Q: What does ωB97M-V//ωB97X-D3(BJ) give for the gas-phase dissociative ionization e⁻ + Zr(O)H → ZrH⁺ + O + 2 e⁻ (remark: not checked against measurements; unsure, as CCSD(T) disagrees)?
A: The thermochemical threshold at 0 K is 14.29 eV.

Q: What does RPBE//rev-vdW-DF2 give for TiF4 on Si-terminated C54 TiSi2(111) with 8.8 preadsorbed Si atoms per nm² (periodic surface cell of 1.36 square nanometres) (remark: the same calculation in rev-vdW-DF2 missed its lab check on clean surfaces)?
A: The adsorption energy ΔE_ads (exothermic negative) is 0.14 eV and the adsorption energy penalty vs. the clean surface (positive = weaker binding) is 0.04 eV.

Task: estimate the r2SCAN ΔSCF result for an In atom (neighbours O at 2.11, 2.14, 2.14, 2.16 and 2.43 Å; H at 1.89 Å; nearest metal In at 3.23 Å; 1.89 Å from the defect) at interstitial H (charge -1; as H on metal; nearest metals In at 1.9 Å, In at 1.9 Å, In at 2.6 Å, In at 2.6 Å and In at 3.8 Å) in non-crystalline In2O3 (remark: not checked against measurements; a learned potential made the glass; usually not the lowest form at this charge; without the cell's charged background, about 0.2 eV higher per unit of positive charge).
Answer: EB(In 3d) − ⟨EB(In 3d, defect-free film)⟩ -0.28 eV

Q: What does rev-vdW-DF2//r2SCAN+rVV10 give for the etch step (*Si)2(*SiH)SiH + H(g) → (*Si)(*SiH)SiH2 + *Si• (H• breaking the Si-Si back bond) on Si(100)-(2×1), with one H on each dimer atom (1.18 nm² cell) (remark: not checked against measurements)?
A: The energy of the product relative to the separated reactants is -1.07 eV.

Q: What does r2SCAN give for an In atom (with a share of the trapped electrons; neighbours O at 2.12, 2.16, 2.29 and 2.34 Å; nearest metal In at 2.75 Å; 3.36 Å from the defect) at interstitial H (charge -1; as a hydroxyl; nearest metals Zn at 2.4 Å, Ga at 2.4 Å, Zn at 2.5 Å, In at 2.7 Å and In at 2.8 Å) in non-crystalline InGaZnO4 (remark: a learned potential made the glass; metals trap two of the electrons, and in HSE06 such forms are almost never as stable as charge +1)?
A: The ns(defect) − ns(no defect) within the same atom's sphere is 0.09.

Q: What does r2SCAN give for a Zn atom (bonded to 4 O; 2.61 Å from the defect) at an O vacancy (charge +2; the missing O was bonded to 4 Zn; nearest metals Zn at 2.2 Å, Zn at 2.3 Å, Zn at 2.5 Å, Zn at 2.6 Å and Zn at 2.7 Å) in a-In–Ga–Zn–O with cation ratio In:Ga:Zn = 1:3:6 (remark: not checked against measurements; a learned potential made the glass; without the cell's charged background, about 0.2 eV higher per unit of positive charge; with the core hole its sign may differ)?
A: The initial-state Zn 1s core-level binding energy shift relative to the Zn average in the defect-free film is 0.64 eV and the Zn 1s binding energy shift in the initial-state approximation, relative to the same atom without the defect is 0.83 eV.

Task: estimate the rev-vdW-DF2 result for the band of the bend of OH bonded to two Al (mixed with the bend of OH bonded to two Al and Hf; the higher in wavenumber of 2 such; 5 modes per cell) at the reacting site after the step O-H* + HfI4 → O-HfI3* + HI on OH-terminated α-Al2O3(0001) with 15.3 bridging OH nm⁻² (slab model with a cell area of 1.4 nm²) (remark: such values missed their lab check in r2SCAN+rVV10; the product may have lower forms).
Answer: intensity-weighted mean harmonic frequency 880 cm⁻¹

Q: What does rev-vdW-DF2 give for an ordered monolayer of the thiol C4H10S (R-SH → RS* + H*, R = butyl, H* on a surface anion) on bare rutile TiO2(110) (Γ = 2.61 molecules nm⁻², 1/cell) (remark: this kind of calculation missed its lab check; sensitive to the slab's thickness; such tilts were far too large)?
A: The tail-group tilt (from surface normal) is 61 degrees.

Task: estimate the HSE06-D3//r2SCAN+rVV10 result for HF adsorbed on α-quartz SiO2(10-10) with 7.6 vicinal silanols per nm² (undissociated, 0.76 molecules/nm²) (remark: the same calculation in r2SCAN+rVV10 missed its lab check).
Answer: adsorbate binding energy Eb (more negative = stronger binding) -0.62 eV

Task: estimate the ωB97M-V/SMD//B3LYP-D4 with no outer waters result for aqueous [Hf(OH)(H2O)7]³⁺ (dodecahedral, singlet).
Answer: partial charge on Hf from IAO population analysis 1.81 e, average intrinsic atomic orbital (IAO) charge per coordinated water molecule 0.23 e, net IAO charge on coordinated hydroxide -0.41 e and net atomic charge of the most positive H from IAO population analysis 0.453 e

Task: estimate the ωB97M-V/SMD//B3LYP-D4 with no outer waters result for aqueous [CrF(OH)3(H2O)2]⁻ (octahedral, quartet).
Answer: HOMO energy level (E_HOMO) -9.037 eV, LUMO eigenvalue (state may have diffuse character) 0.738 eV, continuum solvation energy -386.1 kJ/mol and μ about the COM 6.37 D

Q: What does r2SCAN+rVV10//rev-vdW-DF2 give for CH2CO* → CH2C* + O* on Rh(111) (remark: the same calculation in rev-vdW-DF2 missed its lab check; the slab's lower magnetic state isn't used)?
A: The activation energy from the adsorbed reactant is 1.40 eV and the transition-state level on the energy profile, with the gas-phase reactant as zero is -0.68 eV.

Q: What does RPBE + transition-state theory with r2SCAN vibrations give for the Ni vacancy on Al-terminated D513 Ni2Al3(0001) (bulk-terminated, minimum-surface-energy termination) (remark: the same calculation in r2SCAN missed its lab check on pure metals' adatoms; this ideal face wouldn't be stable in equilibrium)?
A: The base-10 logarithm of the defect diffusion coefficient (cm²/s) at 300 °C is -16.5, the common logarithm of the surface mass-transport product δD (cm³/s) in stoichiometric material at 100 °C is -39.0, the common logarithm of the surface mass-transport product δD (cm³/s) in stoichiometric material at 300 °C is -28.2 and the common logarithm of the surface mass-transport product δD (cm³/s) in stoichiometric material at 400 °C is -25.2.

Q: What does LDA give for Be-Sn co-doped wurtzite AlN with 12.5% Be and 12.5% Sn on the cation sites (zero external stress, random alloy modelled by one Al36Be6Sn6N48 SQS)?
A: The static k value perpendicular to the c-axis at fixed strain is 9.37 and the static dielectric constant along c at fixed strain is 11.07.

Q: What does r2SCAN with semicore states give for an O atom (bonded to 2 Ga and 1 Zn at 1.88 to 1.91 Å) in a-In–Ga–Zn–O with cation ratio In:Ga:Zn = 1:4:1 (defect-free, melt-quenched sample 2) (remark: such values missed their lab check; a learned potential made the glass)?
A: The nuclear quadrupole coupling constant C_Q of ¹⁷O is 6.20 MHz.

Task: estimate the r2SCAN+rVV10 result for rock salt Al0.75Sc0.25N with Gd on 2.08% of the cation sites (stress-free, one quasi-random Al35Sc12GdN48 cell) (remark: this method missed its lab check).
Answer: ΔE relative to wurtzite 183.3 meV per formula unit

Q: What does ωB97M-V/SMD//B3LYP-D4 give for the cleavage of the Si–N bond of the silicon nitride cluster model Si(NHSiH3)(NH2)2-NHSiH3 by H3PO4 in aqueous solution (plus 3 explicit H2O, etchant conc. 1 M, proceeding associatively) (remark: this method missed its lab check)?
A: The electronic energy of the product complex relative to the isolated reactants is -133.5 kJ/mol.

Task: estimate the detailed balance with unit sticking on RPBE//rev-vdW-DF2 result for W(110) slab with adsorbed atomic I (remark: the same calculation in rev-vdW-DF2 missed its lab check on binding energies).
Answer: log10(kd/s⁻¹) for desorption at 200 °C -17.4, log10(kd/s⁻¹) for desorption at 300 °C -11.9 and log10(kd/s⁻¹) for desorption at 400 °C -8.1

Q: What does harmonic transition-state theory on optB88-vdW//rev-vdW-DF2 give for the reaction CH3CH2CH2* → CH3CHCH2* + H* on Si-terminated CoSi2(111) (remark: the same calculation in rev-vdW-DF2 missed its lab check on barriers)?
A: The log10 of the rate constant of the forward reaction in s⁻¹ at 200 °C is 1.3, the log10 of the rate constant of the forward reaction in s⁻¹ at 300 °C is 3.3, the log10 of the rate constant of the forward reaction in s⁻¹ at 400 °C is 4.7 and the log10 of the reverse reaction rate per site in s⁻¹ at unit coverages and 300 °C is 9.2.

Task: estimate the HSE06 (partly with r2SCAN force constants) + T-matrix and Boltzmann transport result for Co on C's site in 4H-SiC [P63mc] (4H polytype, quasi-cubic (k) C site, charge -1, Co relaxed off the site, like an interstitial beside a vacancy, no free-carrier scattering, 1e20 defects/cm³, 300 K, relaxation-time approximation) (remark: the same calculation in r2SCAN missed its lab check on dopants that give free carriers; the defect's scattering is probably a little low; from a small supercell, whose images affect the defect strongly).
Answer: frequency below which phonons contribute 50% of κL 2.4 THz and phonon mean free path (MFP) at which cumulative κ reaches 50% of the total 2100 nm

Q: What does scalar-relativistic r2SCAN give for an isolated Be⁰–Al⁰ atom pair (lowest electronic state found, unrestricted calculation)?
A: The ⟨S^2⟩ at 0.25 Å separation is 0.79, the ⟨S^2⟩ at 0.3 Å separation is 3.75, the ⟨S^2⟩ at 0.35 Å separation is 3.75, the ⟨S^2⟩ at 0.4 Å separation is 3.75, the ⟨S^2⟩ at 0.45 Å separation is 3.75 and the ⟨S^2⟩ at 0.5 Å separation is 3.75.

Q: What does HSE06 give for Mn on Si's site in zinc-blende SiGe [F-43m] (an ordered alloy, in its lowest form at each charge) (remark: it may have changed its form; not checked against measurements)?
A: The strain-induced shift in formation energy for the lowest-energy defect orientation, uniaxial stress along [110], -1% strain, q = -1, EF = E_VBM is -117 meV.

Task: estimate the HSE06 result for an extra F atom at the dangling bond of a C atom bound to three Si atoms in the vicinity of the Al2O3/4H-SiC(0001) interface (1.0 Å into the 4H-SiC from its (000-1) carbon-face interface with Al2O3 (interface 2)) (remark: one site in one model; the site was built around H, so may be tight; a lower structure may be missing; the passivant doesn't stay bonded at the defect; the defect moves or rebonds away from this site; not checked against measurements).
Answer: energy gain on capture of a free F atom (positive if bound) without change of the charge state -1 4.50 eV

Task: estimate the LDA on r2SCAN+rVV10 geometries result for a freestanding (101)-oriented tetragonal ZrO2 (P42/nmc) thin film with a thickness of 5 cation layers (hkl in the 3.6 × 3.6 × 5.2 Å cell setting, 1 H2O/45 Å² adsorbed on each face) (remark: not checked against measurements; sensitive to the arrangement of H).
Answer: abs. face-to-face vacuum-level offset 0.00 eV